Computed values

compound & case & method & remark & pseudocubic short-axis length [Å] & intermediate pseudocubic lattice constant [Å] & longest edge of the pseudocubic cell [Å] \\
\hline
antipolar orthorhombic (Pbca) HfO2 doped with 6.25 cat.% Al, charge-compensated by oxygen vacancies on 1.56% of the O sites & clamped to the polar phase's (001) plane at -3% biaxial strain, in its own lowest orientation, one quasi-random Hf30Al2O63 cell & DFT (LDA) & not checked against measurements & 4.810 & 5.012 & 5.191 \\
antipolar orthorhombic ZrO2 (Pbca) with 6.25 cat.% Gd, 6.25 cat.% Ga and charge-compensating oxygen vacancies (3.12% of O sites) & stress-free, one quasi-random Zr28Gd2Ga2O62 cell & DFT-PBEsol & not checked against measurements & 5.057 & 5.104 & 5.203 \\
HfO2, o-phase, Pbca, antipolar & clamped to the polar phase's (001) plane at +1% biaxial strain, in its own lowest orientation & r²SCAN+rVV10 & not checked against measurements & 4.956 & 5.069 & 5.283 \\
tetragonal HfO2:Sn (P42/nmc, Sn at 6.25% of cations) & stress-free, one quasi-random Hf30Sn2O64 cell & DFT-HSE06 & not checked against measurements; the tetragonal cell is distorted, and is tetragonal only on average & 5.072 & 5.085 & 5.221 \\
t-ZrO2:Sr (P42/nmc) with 3.12% Sr on the cation sublattice and 1.56% charge-compensating V_O on the O sublattice & clamped to the polar phase's (111) plane at +2% biaxial strain, in its own lowest orientation, one quasi-random Zr31SrO63 cell & DFT-r2SCAN & not checked against measurements; the tetragonal cell is distorted, and is tetragonal only on average & 5.147 & 5.148 & 5.247 \\
t-ZrO2:Ca (P42/nmc) with 3.12% Ca on the cation sublattice and 1.56% charge-compensating V_O on the O sublattice & clamped to the polar phase's (111) plane at -3% biaxial strain, in its own lowest orientation, one quasi-random Zr31CaO63 cell & DFT-PBEsol & not checked against measurements; the tetragonal cell is distorted, and is tetragonal only on average & 5.110 & 5.134 & 5.259 \\
P21/c HfO2 with 12.5% of the cations replaced by Te & stress-free, one quasi-random Hf28Te4O64 cell & DFT-HSE06 & not checked against measurements & 5.169 & 5.182 & 5.364 \\
tetragonal (P42/nmc) HfO2 doped with W on 12.5% of the cation sites and charge-compensating vacancies on 6.25% of the cation sites & stress-free, one quasi-random Hf26W4O64 cell & DFT-HSE06 & not checked against measurements; the tetragonal cell is distorted, and is tetragonal only on average & 5.064 & 5.113 & 5.159 \\
monoclinic ZrO2 (P21/c) alloyed with In and Nb at 6.25% and 6.25% of the metal sites, respectively & stress-free, one quasi-random Zr28In2Nb2O64 cell & DFT-HSE06 & not checked against measurements & 5.142 & 5.187 & 5.324 \\
antipolar orthorhombic HfO2 (Pbca) with 6.25 cat.% Gd, 6.25 cat.% Sc and charge-compensating oxygen vacancies (3.12% of O sites) & stress-free, one quasi-random Hf28Gd2Sc2O62 cell & DFT-PBEsol & not checked against measurements & 5.026 & 5.095 & 5.221 \\
tetragonal (P42/nmc) HfO2 with Ba on 3.12% of the cation sites and compensating vacancies on 1.56% of the O sites & clamped to the polar phase's (001) plane at -2% biaxial strain, in its own lowest orientation, one quasi-random Hf31BaO63 cell & r²SCAN+rVV10 & not checked against measurements; the tetragonal cell is distorted, and is tetragonal only on average & 4.919 & 5.148 & 5.169 \\
polar orthorhombic (Pca21) HfO2 with Ca on 3.12% of the cation sites and compensating vacancies on 1.56% of the O sites & clamped to the polar phase's (001) plane at -3% biaxial strain, in its own lowest orientation, one quasi-random Hf31CaO63 cell & DFT (LDA) & not checked against measurements & 4.831 & 5.030 & 5.247 \\
P21/c Hf0.5Zr0.5O2 with 6.25% of the cations replaced by Ce & clamped to the polar phase's (111) plane at +3% biaxial strain, in its own lowest orientation, one quasi-random Hf15Zr15Ce2O64 cell & DFT (LDA) & not checked against measurements & 4.958 & 5.106 & 5.325 \\
P21/c Hf0.5Zr0.5O2 with 6.25% of the cations replaced by Sc, charge-balanced by O vacancies at 1.56% site concentration & clamped to the polar phase's (001) plane at +2% biaxial strain, in its own lowest orientation, one quasi-random Hf15Zr15Sc2O63 cell & r²SCAN+rVV10 & not checked against measurements & 5.135 & 5.141 & 5.346 \\
antipolar orthorhombic (Pbca) HfO2 with La on 3.12% of the cation sites and Ta on 3.12% of the cation sites & stress-free, one quasi-random Hf30LaTaO64 cell & DFT-PBEsol & not checked against measurements & 5.009 & 5.062 & 5.228 \\
monoclinic (P21/c) Hf0.5Zr0.5O2 with Y on 6.25% of the cation sites and Ta on 6.25% of the cation sites & clamped to the polar phase's (001) plane at 0% biaxial strain, in its own lowest orientation, one quasi-random Hf14Zr14Y2Ta2O64 cell & r²SCAN+rVV10 & not checked against measurements & 5.050 & 5.255 & 5.264 \\
tetragonal Hf0.5Zr0.5O2:Ce (P42/nmc, Ce at 3.12% of cations) & stress-free, one quasi-random Zr16Hf15CeO64 cell & DFT (LDA) & - & 5.028 & 5.030 & 5.114 \\
antipolar orthorhombic (Pbca) Hf0.5Zr0.5O2 doped with 6.25 cat.% Gd, charge-compensated by oxygen vacancies on 1.56% of the O sites & clamped to the polar phase's (111) plane at +3% biaxial strain, in its own lowest orientation, one quasi-random Hf15Zr15Gd2O63 cell & r²SCAN+rVV10 & not checked against measurements & 5.129 & 5.132 & 5.310 \\
monoclinic (P21/c) Hf0.5Zr0.5O2 with S on 6.25% of the anion sites & stress-free, one quasi-random Hf16Zr16O60S4 cell & DFT-r2SCAN & not checked against measurements & 5.187 & 5.242 & 5.301 \\
HfO2 in the orthorhombic Pbcn structure with 6.25% Si substitution on the cation sublattice & clamped to the polar phase's (111) plane at +1% biaxial strain, in its own lowest orientation, one quasi-random Hf30Si2O64 cell & DFT-PBEsol & not checked against measurements & 4.942 & 5.111 & 5.495 \\
P42/nmc-phase ZrO2 with 4.69% O-site vacancies left uncompensated & stress-free, Zr32O61 cell & DFT (LDA) & not checked against measurements & 5.023 & 5.024 & 5.096 \\
P21/c HfO2 with 12.5% of the cations replaced by Al, charge-balanced by O vacancies at 3.12% site concentration & clamped to the polar phase's (001) plane at 0% biaxial strain, in its own lowest orientation, one quasi-random Hf28Al4O62 cell & DFT-PBEsol & not checked against measurements & 4.976 & 5.183 & 5.243 \\
cation–anion co-doped tetragonal ZrO2 (P42/nmc) with Sc on 12.5% of cation sites and F on 6.25% of anion sites & stress-free, one quasi-random Zr28Sc4O60F4 cell & DFT-HSE06 & not checked against measurements; the tetragonal cell is distorted, and is tetragonal only on average & 5.089 & 5.092 & 5.229 \\
tetragonal Hf0.5Zr0.5O2:Ge (P42/nmc, Ge at 6.25% of cations) & clamped to the polar phase's (001) plane at -2% biaxial strain, in its own lowest orientation, one quasi-random Hf15Zr15Ge2O64 cell & DFT (LDA) & not checked against measurements & 4.877 & 5.058 & 5.110 \\
antipolar orthorhombic (Pbca) Hf0.5Zr0.5O2 doped with 6.25 cat.% Ga, charge-compensated by oxygen vacancies on 1.56% of the O sites & clamped to the polar phase's (001) plane at +2% biaxial strain, in its own lowest orientation, one quasi-random Hf15Zr15Ga2O63 cell & r²SCAN+rVV10 & not checked against measurements & 4.925 & 5.127 & 5.348 \\
P21/c ZrO2 with 6.25% of the cations replaced by Gd, charge-balanced by O vacancies at 1.56% site concentration & clamped to the polar phase's (001) plane at +2% biaxial strain, in its own lowest orientation, one quasi-random Zr30Gd2O63 cell & DFT-PBEsol & not checked against measurements & 5.178 & 5.178 & 5.368 \\
tetragonal (P42/nmc) ZrO2 with Ba on 3.12% of the cation sites and compensating vacancies on 1.56% of the O sites & clamped to the polar phase's (111) plane at +2% biaxial strain, in its own lowest orientation, one quasi-random Zr31BaO63 cell & DFT (LDA) & not checked against measurements; the tetragonal cell is distorted, and is tetragonal only on average & 5.087 & 5.106 & 5.164 \\
antipolar orthorhombic Hf0.5Zr0.5O2 (Pbca) with 6.25 cat.% Y, 6.25 cat.% Sc and charge-compensating oxygen vacancies (3.12% of O sites) & stress-free, one quasi-random Hf14Zr14Y2Sc2O62 cell & DFT-r2SCAN & not checked against measurements & 5.067 & 5.109 & 5.236 \\
tetragonal HfO2:Ti (P42/nmc, Ti at 6.25% of cations) & stress-free, one quasi-random Hf30Ti2O64 cell & r²SCAN+rVV10 & not checked against measurements & 5.045 & 5.045 & 5.187 \\
tetragonal (P42/nmc) Hf0.5Zr0.5O2 co-doped with 12.5 at.% Y and 12.5 at.% Nb (cation basis) & stress-free, one quasi-random Hf12Zr12Y4Nb4O64 cell & DFT (LDA) & not checked against measurements & 5.046 & 5.061 & 5.111 \\
t-HfO2:Y (P42/nmc) with 6.25% Y on the cation sublattice and 1.56% charge-compensating V_O on the O sublattice & clamped to the polar phase's (001) plane at -1% biaxial strain, in its own lowest orientation, one quasi-random Hf30Y2O63 cell & r²SCAN+rVV10 & not checked against measurements & 4.984 & 5.089 & 5.192 \\
antipolar Pbca-HfO2 with 6.25% of the host cations replaced by lanthanum and 6.25% by tantalum & stress-free, one quasi-random Hf28La2Ta2O64 cell & r²SCAN+rVV10 & not checked against measurements & 5.032 & 5.083 & 5.238 \\